DFT results

PBEsol on rescaled r2SCAN geometries run on trigonal Pt2Al3 (space group P-3m1), freestanding [0001]-oriented nanowire, 0.62 nm in diameter,, 10 atoms per unit cell, composition Al6Pt4 finished: broadened density of states at the Fermi level (E_F in the band gap) = 0.0383 states/(eV atom)
PBEsol run on cubic RuAl (space group Pm-3m), Nb randomly substituted for Al, 11.8 defects per 100 lattice sites, i.e. 24% of the Al sublattice finished: electronic density of states at the Fermi energy, N(E_F) = 0.57 states/(eV atom)
PBEsol on rescaled r2SCAN geometries run on TaP (space group I41md), free-standing 1.14 nm thick (001) film, 8 atomic layers, unlike faces with the top one Ta-terminated, with 9 Cl atoms/nm² adsorbed in an ordered layer on the top face finished: electronic density of states D(E_F) per atom of the conducting material = 0.353 states/(eV atom)
PBEsol on rescaled r2SCAN geometries run on orthorhombic NiSi (space group Pnma), freestanding 1.28 nm (100) film, 20-atomic-layer slab, Si-terminated on both sides, unrelaxed spacing of 0.87 Å to the subsurface Ni layer, ordered F adlayer of 5.4 atoms/nm² on the top surface finished: electronic density of states D(E_F) per atom of the conducting material = 0.483 states/(eV atom)
RPBE on rescaled r2SCAN geometries run on hexagonal TaSi2 (space group P6222), freestanding [0001]-oriented nanowire, 1 nm in diameter,, 36 atoms per unit cell, composition Ta12Si24 (remark: partly reconstructed from the ideal cut) finished: electronic density of states at the Fermi energy, N(E_F) = 0.272 states/(eV atom)
PBEsol on rescaled r2SCAN geometries run on OsSi (space group Pm-3m), free-standing 0.76 nm thick (111) film, 9 atomic layers, both faces Si-terminated finished: electronic density of states at the Fermi energy, N(E_F) = 0.429 states/(eV atom)
RPBE on rescaled r2SCAN geometries run on cubic TiN (space group Fm-3m), freestanding 1.06 nm (100) film, 5-atomic-layer slab, ordered H adsorption on the top side at a coverage of 5.6 × 10¹⁴ atoms/cm² finished: electronic density of states D(E_F) per atom of the conducting material = 0.432 states/(eV atom)
PBEsol run on hexagonal Ru (space group P63/mmc), Mn randomly substituted for Ru, 12.0 per 100 host sites, ferromagnetic initial configuration finished: electronic density of states at the Fermi energy, N(E_F) = 0.82 states/(eV atom)
PBEsol run on cubic W (space group Im-3m), Nb randomly substituted for W, 6.0 defects per 100 lattice sites finished: electronic density of states at the Fermi energy, N(E_F) = 0.42 states/(eV atom)
LDA on PBEsol geometries run on Cu (space group Fm-3m), randomly placed Ta atoms on Cu sites, 2.9 per 100 lattice sites finished: electronic density of states at the Fermi energy, N(E_F) = 0.34 states/(eV atom)
r²SCAN run on tetragonal W2N (space group I41/amd), freestanding 0.79 nm (001) film, 12 atomic layers thick, W surface and N subsurface layers on each side, 0.14 Å apart before relaxation finished: electronic density of states at the Fermi energy, N(E_F) = 0.390 states/(eV atom)
PBEsol run on cubic Al (space group Fm-3m), S randomly substituted for Al, 2.9 defects per 100 lattice sites (remark: many defects may have changed form on relaxing) finished: electronic density of states at the Fermi energy, N(E_F) = 0.39 states/(eV atom)
PBEsol run on Rh35Ta65 as a non-crystalline solid, structure obtained by quenching the liquid (remark: a learned potential made the glass) finished: Fermi-level density of states = 0.85 states/(eV atom)
r²SCAN run on hexagonal MoP (space group P-6m2), freestanding 1.13 nm (11-20) film, 7-atomic-layer slab, ordered Cl adsorption on the top side at a coverage of 5.6 × 10¹⁴ atoms/cm² (remark: magnetic here, unlike the bulk, perhaps spuriously; functionals differ widely on its moments) finished: electronic density of states D(E_F) per atom of the conducting material = 0.426 states/(eV atom)
r2SCAN on PBEsol geometries run on cubic OsAl (space group Pm-3m), antisite mixing between the sublattices, long-range order parameter S = 0.75 (S = 1 fully ordered, S = 0 fully random), ferromagnetic starting moments (remark: this functional tends to overestimate metals' moments; relaxed without spin) finished: electronic density of states at the Fermi energy, N(E_F) = 0.48 states/(eV atom), per-atom energy increase over the pristine crystal = 0.113 eV/atom
r²SCAN run on cubic Al3Sc (space group Pm-3m), freestanding [110]-oriented nanowire, 2.03 nm in diameter,, 110 atoms per unit cell, composition Al82Sc28 (remark: a slightly lower magnetic state may exist) finished: electronic density of states at the Fermi energy, N(E_F) = 0.537 states/(eV atom)